Calculated properties

AgKCsSeBr in Cmc2_1 / DD-RSH-CAM with spin-orbit coupling / calculated bandgap energy: 2.47 eV
Cd4Ca4Sr3Sb4Te5 in R-3m / G0W0 with spin-orbit coupling / calculated bandgap energy: 1.19 eV